[r2SCAN] (101) Nb2Rh2GaSb surface (space group I-42d, #122), half a layer of Rh termination above NbSb, Rh and NbGa: surface energy σ = 2.1 J m-2
[r2SCAN+rVV10 with HSE06 band edges] Mg3TeSe2 (space group Cc, #9), N substituting for Te (NTe), under the most favorable growth conditions for the defect (remark: further charges may be stable): energy of defect formation with the Fermi level at the gap centre = 1.64 eV
[HSE06] CaP2O6 (space group Cc), C on O's site, site 4a at 0.11 0.1 0.54: E(-1/-2) - E_VBM = 5.10 eV, E_CBM - E(-1/-2) = 2.60 eV
[HSE06] (100) ordered AlSb0.25As0.75 surface (space group P-43m, #215), half a layer of Al termination above 2 As, from the bulk band edges: ionisation energy = 5.8 eV
[HSE06] zircon-type hafnium silicate (space group I41/amd, #141), Sb_i migration, +3 charge state: migration barrier Em in the [0 0 1] direction = 1.93 eV
[r2SCAN with HSE06 band edges] GaAl7N8 (space group Cm), N vacancy, site 4b at 0.15 0.25 0.17: E(0/-1) - E_VBM = 4.59 eV, E_CBM - E(0/-1) = 0.64 eV, E(-1/-2) - E_VBM = 5.15 eV, E_CBM - E(-1/-2) = 0.08 eV
[r2SCAN with HSE06 band edges] α-strontium phosphate, missing Sr atom (VSr), multiplicity 6, Wyckoff letter c, fractional position 0, 0, 0.21 (remark: further charges may be stable): 0–0 transition energy for electron capture starting from charge state -1 = 5.76 eV, E_rel (e⁻ capture at q = -1) = 1.76 eV, mean phonon energy ħω for electron capture at q = -1 = 74 meV, classical activation energy for non-radiative electron capture by a centre of charge -1 = 2.28 eV, free-to-bound emission peak (radiative electron capture, initial q = -1) = 4.00 eV, spectral width of the emission at room temperature (e⁻ capture, initial q = -1) = 0.90 eV
[r2SCAN with HSE06 band edges] ScAlCO (space group P63mc, #186), missing O atom (VO), under the most favorable growth conditions for the defect (remark: further charges may be stable): energy of defect formation with the Fermi level at the gap centre = 0.69 eV
[HSE06] hexagonal boron nitride, Al substituting for B neighboring Be substituting for B (AlB–BeB): E(+1/0) - E_VBM = 0.08 eV, E_CBM - E(+1/0) = 5.47 eV, E(0/-1) - E_VBM = 1.23 eV, E_CBM - E(0/-1) = 4.32 eV
[RPA+ on r2SCAN's orbitals] Ga2O3, F migration by the vacancy mechanism, β-phase, on O's site, paired with a vacancy of O, charge +1 (remark: this method missed its lab check): activation energy for migration along [0 1 0] = 3.54 eV
[r2SCAN] (001) Sr7In3O2 surface (space group Cmmm, #65), Sr5O2 termination above Sr2In3: work function Φ = 2.8 eV
[r2SCAN] Cu2MnTi3S8 (space group R-3m), (10-11) surface, ending in half a plane of Ti over Cu: work function Φ = 4.5 eV
[r2SCAN with HSE06 band edges] Sr3W2O9 (space group C2/c, #15), H in an interstitial position (H_i): number of unpaired electrons (q = +1) = 0.00, number of unpaired electrons (q = 0) = 1, number of unpaired electrons (q = -1) = 0.00
[RPA+ on HSE06's orbitals] zinc-blende aluminum arsenide, Zn_i migration, neutral (remark: In earlier runs, with structures that HSE06 relaxed itself, its barrier was 0.97 eV, so r2SCAN's may not suit this or the later methods): 3D migration barrier = 1.04 eV
[r2SCAN] (0001) BaRu2O6 surface (space group P-31m, #162), half a layer of Ba termination above 3 O: outward displacement of the outermost Ba atoms relative to the slab centre = -0.46 Å
[r2SCAN] Ca2P2S6 (space group P21/c, #14), self-trapped hole: stabilisation energy of the self-trapped state = 0.23 eV, level position above the VBM = 0.81 eV, lattice deformation energy = 0.58 eV
[r2SCAN] (110) antifluorite beryllium carbide surface, half a layer of Be2C termination above Be2C: outward displacement of the outermost Be atoms relative to the slab centre = -0.08 Å, outward displacement of the outermost C atoms relative to the slab centre = -0.06 Å
[r2SCAN] Ba2PdF6 (space group Cmce): nearest-neighbour Pd–F distance = 1.98 Å, nearest-neighbour Ba–F distance = 2.65 Å
[RPA+ on HSE06's orbitals] monoclinic zirconia, migration of the S_O–v_O pair, +2 charge state (remark: this method missed its lab check): E_mig (within the (1 0 0) plane) = 2.42 eV
[r2SCAN] (10-1) ScHf2Zr3N6 surface (space group C2/m, #12), ScHf2Zr3N6 termination above ScHf2Zr3N6: average surface stress (fxx + fyy)/2 (positive in tension) = 3.8 N/m
[r2SCAN+rVV10 with HSE06 band edges] Cu2HgSnTe4 (space group I-42m, #121), Sn antisite on the Cu site (SnCu), under the most favorable growth conditions for the defect (remark: further charges may be stable): formation energy at the VBM for charge state +3 = 1.20 eV, formation energy at the VBM for charge state +2 = 1.15 eV, formation energy at the VBM for charge state +1 = 1.15 eV, formation energy at the VBM for charge state 0 = 1.53 eV
[r2SCAN with HSE06 band edges] KBaYSi2O7 (space group P21/c, #14), Pr substituting for Y (PrY) (remark: 4f levels left out): E(+1/0) - E_VBM = 0.90 eV, E_CBM - E(+1/0) = 5.59 eV
[r2SCAN] (10-10) Pr4NS3Cl3 surface (space group P63mc, #186), S termination above 2 Cl, from the bulk band edges (remark: 4f levels left out): electron affinity = 2.7 eV
[r2SCAN with HSE06 band edges] barium dititanate (BaTi2O5) (space group Pnma, #62), Ta substituting for Ti (TaTi), multiplicity 4, Wyckoff letter c, fractional position 0.27, 0.25, 0.9 (remark: further charges may be stable): number of unpaired electrons (q = +1) = 0.00, number of unpaired electrons (q = 0) = 1
[r2SCAN] (10-12) ScAlTeO6 surface (space group P-31c, #163), 2 O termination above 2 O and AlTe, from the bulk band edges: electron affinity = 4.0 eV
[HSE06] o-hafnium oxide (space group Pca21, #29), La substituting for Hf neighboring Si substituting for Hf (LaHf–SiHf) (remark: some electrons of La_Hf–Si_Hf(-3) may be the host's own): total magnetic moment in charge state -3 = 0 μ_B
[r2SCAN] (010) wurtzite-derived magnesium germanium nitride surface, N termination above MgGe: surface energy σ = 1.9 J m-2
[r2SCAN] (100) α-cristobalite silica surface, O termination above Si, from the bulk band edges: ionisation energy = 9.4 eV [lab value: SiO2 (amorphous): ionisation energy 9.4 eV]
[r2SCAN] (100) MnOF2 surface (space group P21/c, #14), half a layer of O termination above half a layer of O and F, from the bulk band edges: electron affinity = 5.5 eV
[r2SCAN] CaB4O7 (space group Pmn21), (010) surface, ending in 2 O over CaB2, from the bulk band edges: ionisation energy = 7.4 eV
[r2SCAN] Pr3WO6(BO3) (space group P63, #173), Pr and W on each other's sites, charge: 0: ΔE for site exchange of a nearby atom pair = 5.74 eV
[r2SCAN] (10-10) Sr3CrTi2O9 surface (space group P-3m1, #164), half a layer of O termination above SrTiO: average surface stress (fxx + fyy)/2 (positive in tension) = -0.1 N/m